First-principles data

Al₃GaLa (space group Fmm2) was studied in TM, where its cell volume per atom equals 20 Å3/atom. Within HSE06, LaTiNi2Ge2 (space group P-3m1) is found to have a cell volume per atom of 17 Å3/atom. BaCuGe3 (space group I4mm) was studied in MACE-MPA-0 (machine-learned potential), where its cell volume per atom equals 22 Å3/atom. Zn₃Cd₂SnTe₆ (space group P3m1) was studied in LDA, where its calculated minimum vertical band gap equals 0.866 eV. InAl3P2SbAs (space group Amm2) (at 1.5 GPa) was studied in HSE06, where its calculated minimum vertical band gap equals 0.811 eV. Within HSE06, Hf3CN2 (space group P-3m1) (remark: doubtful: it includes the strain energy of another functional's geometry) is found to have an enthalpy of formation of -1.6 eV per atom. TiVHf₂N₄ (space group Pmm2) (on the lattice of Hf2ZrTiN4) was studied in HSE06, where its magnetic moment equals 0.2 μ_B/atom. quaternary Heusler SnNiCoMn (-0.5% biaxial strain in the (001) plane) was studied in MACE-MPA-0 (machine-learned potential) (remark: without LO-TO splitting), where its highest Γ-point phonon frequency equals 206 cm^-1. Within PBEsol, GeNi₃Si₂ (space group P4mm) (on the lattice of PtNi3Si2) is found to have a density of states N(E) averaged over approximately E_F ± 0.2 eV of 0.457 states/eV per atom, an orientationally averaged unscreened plasma frequency of 5.210 eV, a free-carrier plasma energy in the ab plane of 4.962 eV, an unscreened plasma frequency along c of 5.674 eV, an orientationally averaged ρλ figure of merit of 10.11 10⁻¹⁶ Ω m² and an in-plane ρλ product of 11.26 10⁻¹⁶ Ω m². Within r2SCAN+rVV10+SOC, ZnSn₂PbS₄ (space group Cm) is found to have an enthalpy of formation of -0.6 eV per atom. Sc4Se4TeS (space group C2/m) was studied in r2SCAN, where its calculated bandgap equals 1.0 eV. Ta3Nb5Pt2 (space group Amm2) (+3.6% shear strain between [010] and [100]) was studied in r2SCAN+SOC, where its calculated bandgap equals 0.0 eV. CsLiCdTe2 (space group I-4m2) was studied in LAK, where its cell volume per atom equals 36 Å3/atom. Within r2SCAN, CuAu₂Pt₃ (space group P3̄m1) (-1.5% uniaxial strain along [1-100], other dimensions held) is found to have a lowest q = 0 optical phonon frequency ν_opt (minus sign if imaginary) of 26.93 cm^-1. Sr2AuSb (space group I4/mmm) was studied in HSE06, where its calculated bandgap equals 0.9 eV. Within rSCAN, Al2S2ClBr (space group Cm) (remark: doubtful: it includes the strain energy of another functional's geometry) is found to have an enthalpy of formation of -1.4 eV per atom. Within r2SCAN, KRbTe (space group P4/nmm) is found to have an effective mass of electrons of 0.28 m_0. Within HSE06+D3(BJ), La2In2Se5S (space group Cm) is found to have a calculated bandgap of 1.0 eV. Within PBEsol, InNi₆Ta (space group P4/mmm) is found to have a lowest q = 0 optical phonon frequency ν_opt (minus sign if imaginary) of 115.5 cm^-1, a phonon-induced electrical resistivity parallel to the basal plane at 300 K of 12.24 μΩ cm, a ρ_ph(300 K) along c of 14.41 μΩ cm, an electron-phonon coupling strength λ of 0.051 and an electron mean free path λ (300 K) of 37.16 nm. Ti₂SO₂ (space group C2) was studied in SevenNet-l3i5 (machine-learned potential) (remark: doubtful: the cell and its end members may not have kept one structure), where its excess enthalpy over a mechanical mixture of Immm Ti₂O₃ and Immm Ti₂S₃ equals 146.8 meV per atom. RbAlO2 (space group I-42d) was studied in N12, where its enthalpy of formation equals -2.5 eV per atom. WIr4Al3 (space group P4/mmm) was studied in PET-OMat-S (machine-learned potential), where its G_VRH equals 138.5 GPa, its Young's modulus (Voigt–Reuss–Hill average) equals 351.1 GPa, its elastic stiffness coefficient c11 equals 478.5 GPa, its elastic stiffness coefficient c12 equals 112.0 GPa, its elastic stiffness coefficient c13 equals 187.8 GPa and its elastic stiffness coefficient c33 equals 342.3 GPa. Within PBEsol+DMFT, RuInKH₆ (space group P312) is found to have a max. long-lived d moment (PM state) of 0.000 Bohr magnetons and an instantaneous d-shell moment (maximum over sites) of 1.302 Bohr magnetons. SnNiFe₂ (space group F4̄3m) was studied in PBEsol, where its elastic stiffness coefficient c12 equals 161.0 GPa, its elastic stiffness coefficient c44 equals 104.8 GPa, its max. atomic spin moment m_s equals 2.732 Bohr magnetons and its ν_VRH equals 0.367. Within MACE-MPA-0 (machine-learned potential), MnAl (space group Pm-3m) (-0.8% biaxial strain in the (110) plane) (remark: without LO-TO splitting) is found to have a highest Γ-point phonon frequency of 277 cm^-1. Within r2SCAN+rVV10, PtSn₂Se₆ (space group P3̄1m) is found to have a lowest q = 0 optical phonon frequency ν_opt (minus sign if imaginary) of 55.79 cm^-1. Within PBEsol, Cr₂Mo₆Ti₃Zr (space group R3m) (on the lattice of Hf3ZrMo6Cr2) is found to have a density of states N(E) averaged over approximately E_F ± 0.4 eV of 0.750 states/eV per atom. Within PBEsol, Pt₂Sc₃Mg₃ (space group P6̄2m) (remark: doubtful) is found to have a density of states N(E) averaged over approximately E_F ± 0.2 eV of 0.729 states/eV per atom. Within MACE-MPA-0 (machine-learned potential), double perovskite BiErBa₂O₆ is found to have a longitudinal acoustic velocity (polycrystalline average) of 5.108 km/s, a polycrystalline transverse sound velocity of 2.971 km/s and a Debye temperature Θ_D from the average sound velocity of 386.9 K. Within r2SCAN, Cd₂C₃ (space group C2/m) is found to have a cell volume per atom of 15 Å3/atom. Within r2SCAN, CuSr₂O₂Cl (space group R3̄m) is found to have a G_VRH of 20.75 GPa, a Young's modulus (Voigt–Reuss–Hill average) of 55.41 GPa, an elastic stiffness coefficient c11 of 89.77 GPa, an elastic stiffness coefficient c12 of 45.97 GPa and an elastic stiffness coefficient c13 of 36.15 GPa. AlZr₂Sc (space group P4/mmm) was studied in PBEsol (remark: without LO-TO splitting), where its highest Γ-point phonon frequency equals 246 cm^-1.